{"formula": "neutral Ge atom interacting with a neutral Zr atom in vacuum", "case": "lowest-energy state found, with respect to the isolated atoms", "xc": "scalar-relativistic CCSD(T)", "remark": "not checked against measurements", "pair interaction energy at an interatomic distance of 1.6 Å [eV]": 10.60, "pair interaction energy at an interatomic distance of 1.8 Å [eV]": 2.745, "pair interaction energy at an interatomic distance of 2 Å [eV]": -0.707, "pair interaction energy at an interatomic distance of 2.2 Å [eV]": -2.109}
{"formula": "a-InGaZnO₄ obtained at a quenching rate of 3 K ps⁻¹", "case": "In atom (bonded to 6 O; 3.19 Å from the defect) at an O vacancy holding one H (charge -1; as H on metal; the missing O was bonded to 2 Ga and 1 Zn; nearest metals Zn at 1.4 Å, Ga at 1.4 Å, Ga at 2.0 Å, Zn at 3.4 Å and Zn at 3.7 Å)", "xc": "LAK on r2SCAN geometries", "remark": "such values missed their lab check, which had only other elements; a learned potential made the glass; it may ionize in a larger cell; metals trap two of the electrons, and in HSE06 such forms are almost never as stable as charge +1", "indium-115 quadrupolar coupling C_Q [MHz]": -125}
{"formula": "NiAl", "sg": "Pm-3m", "case": "free-standing 1.07 nm diameter [111] nanowire, 38 atoms per repeat, as Al19Ni19", "xc": "PBEsol on rescaled r2SCAN geometries", "remark": "this method missed its lab check on elements' work functions", "Φ [eV]": 4.72}
{"formula": "gaseous ZrHF", "case": "name: fluorohydridozirconium", "xc": "ωB97M-V without VV10//ωB97X-D3(BJ)", "remark": "not checked against measurements", "isotropic static electronic polarizability [Å³]": 12.4}
{"formula": "monoclinic HfO₂", "sg": "P2₁/c", "case": "substitutional As impurity at the O site, O site with CN = 3, charge q = -1, As off-site in the optimized geometry", "xc": "PBEsol", "shortest As–O distance among the neighbors of As and of its initial site [Å]": 2.80, "radial force constant for the shortest As–O contact (counting O atoms neighbouring As or its unrelaxed site) [eV/Å²]": 3.6, "arsenic–oxygen separation (2nd closest O atom neighbouring As or its initial position) [Å]": 2.94, "spring constant for stretching between arsenic and the 2nd closest oxygen atom adjacent to it or to its initial position [eV/Å²]": 2.5}
{"formula": "uncovered (0001) face of ruthenium", "case": "surface Ru atom (bonded to 9 Ru, and to Al of the adsorbate; level with the adsorbate-free surface's top heavy atom; one of 2 alike) beside reacted AlHMe2 (split into CH4Al (on Ru) and CH3 (on Ru)), adsorbate coverage of 0.99 per nm²", "xc": "r2SCAN+rVV10", "remark": "other products may be lower", "length of the shortest ruthenium–ruthenium bond [Å]": 2.58, "Ru-Ru bond length (max) [Å]": 2.81, "Ru(surface)-Al(adsorbate) bond distance [Å]": 2.58}
{"formula": "the gas-phase reaction CH3N(CH3)CH2CH2NCH2 → HN(CH3)2 + CH2CHNCH2", "xc": "transition-state theory on CCSD(T)//PBE0-D3(BJ) with Lindemann falloff", "remark": "the same calculation in ωB97M-V missed its lab check on main-group rates", "log10 of the first-order rate constant in s⁻¹ at 300 °C under 100 Pa of N₂": -8.0}
{"formula": "loss of one H atom from adsorbed SiH₃N(CH₃)₂ to the surface, forming SiH₂N(CH₃)₂* and H*, on Si-terminated TiSi₂ (C54) (111)", "xc": "optB88-vdW//rev-vdW-DF2", "remark": "not checked against measurements", "reaction energy with each species adsorbed separately [eV]": -0.51}